DFT results

At the r²SCAN+D3(BJ)-ATM level, ScAgGe (P31m, trigonal) shows a density of electronic states g(E) within roughly 0.4 eV on either side of the Fermi level of 0.206 states/eV per atom.